Computed values

We ran DFT (r2SCAN) on CsInSb2As2 [C2] and found that its calculated E_gap is 1.36 eV.